Simulation summary

With r²SCAN, we obtain for an O atom (bonded to 1 In and 2 Ga; 3.73 Å from the defect) at interstitial H (charge +1; as a hydroxyl; nearest metals Zn at 2.4 Å, Zn at 2.5 Å, In at 2.6 Å, In at 2.8 Å and Ga at 3.3 Å) in amorphous InGaZnO<sub>4</sub> cooled from the melt at 3 K/ps (remark: not checked against measurements; a learned potential made the glass; without the cell's charged background, about 0.2 eV higher per unit of positive charge; with the core hole its sign may differ) an initial-state O 1s core-level binding energy shift relative to the O average in the defect-free film of 0.12 eV and an O 1s binding energy shift in the initial-state approximation, relative to the same atom without the defect of 0.18 eV.